Crystal & System & Theory & Remark & C 1s binding energy (referenced to the vacuum level of the adsorbate-free surface, calibrated to one measured line) [eV] \\
\hline
amorphous SiO2 bearing 4.1 OH groups per square nanometer & C atom (in C3H6O; bonded to 3 H and C; C-C 1.52 Å) of reacted acetone (inserted into a surface Si-O bond), coverage 0.69 per nm² & r2SCAN ΔSCF on r2SCAN+rVV10 geometries & its lab check passed, but had no case like this; one small patch, and a learned potential made the glass; the surface is metastable, as it has a lower form; other products may be lower & 290.78 \\